DFT results

DFT (r2SCAN) run on Gd3SiON3H2(350) surface (Cmc21) finished: surface energy σ = 1.06 J/m2